Calculated properties

monoclinic ordered WS1.5Se0.5 [Pm] / PBE+D3(BJ) / a: 7.142 Å / unit cell dimension b: 3.188 Å / cell parameter along the c axis: 9.660 Å / ρ_calc: 8.311 g/cm3 / average nearest-neighbor distance ⟨dNN⟩: 2.426 Å / ∠(a, c) of the conventional cell: 99.50 degrees
rhombohedral Ag2Al5 [R-3m], Cd_Al (site 1 of 3), 5% Cd / PBEsol / a: 2.892 Å / cell parameter along the c axis: 47.69 Å / average nearest-neighbor distance at the 12-coordinate dopant site: 2.872 Å / ΔV_atom/V_atom: 1.176 %
monoclinic TiV3O8 [C2/m] / PBEsol / a: 9.099 Å / unit cell dimension b: 5.682 Å / cell parameter along the c axis: 4.552 Å / ρ_calc: 4.639 g/cm3 / average nearest-neighbor distance ⟨dNN⟩: 1.903 Å / ∠(a, c) of the conventional cell: 90.30 degrees
Sc2Au2SnGe [P-4m2], Mg substituting for Sc (site 2 of 2), 1 in 8 / r2SCAN / a: 4.497 Å / cell parameter along the c axis: 6.333 Å / average nearest-neighbor distance at the 4-coordinate dopant site: 2.707 Å / ΔV_atom/V_atom: -0.067 %
tetragonal Sr2ZrSnO6 [I4/m], Na_Sr, 1 in 6 / PBEsol / a: 5.722 Å / cell parameter along the c axis: 8.248 Å / average nearest-neighbor distance at the 8-coordinate dopant site: 2.771 Å / ΔV_atom/V_atom: -0.039 %
Au [Im-3m] / PBE / a: 3.320 Å / ρ_calc: 17.88 g/cm3 / average nearest-neighbor distance ⟨dNN⟩: 2.875 Å / shortest interatomic distance d_min: 2.875 Å [lab value: Au (native gold, Fm-3m): density = 19.3 g/cm³]
trigonal Ga3AlN2P2 [P3m1] / PBEsol / a: 3.493 Å / cell parameter along the c axis: 11.49 Å
orthorhombic RuIr3O8 [Cmmm] / r2SCAN / a: 6.361 Å / unit cell dimension b: 6.368 Å / cell parameter along the c axis: 6.325 Å